1. NdHo3S6 in P2_1/m, #11, at 300 K: DFT-r2SCAN frequency below which heat is carried (50%) 43 cm-1, frequency below which heat is carried (90%) 101 cm-1
2. Mn2ZrS4 in P4_122, #91, at 300 K: DFT-r2SCAN frequency below which heat is carried (50%) 36 cm-1, frequency below which heat is carried (90%) 63 cm-1
3. Hf2FeNiBi2 in I-42d, #122, at 300 K: DFT-r2SCAN frequency below which heat is carried (50%) 68 cm-1, frequency below which heat is carried (90%) 122 cm-1
4. Al5Sb3Te3 in Pmm2, #25, at 600 K: r2SCAN+rVV10 frequency below which heat is carried (50%) 49 cm-1, frequency below which heat is carried (90%) 95 cm-1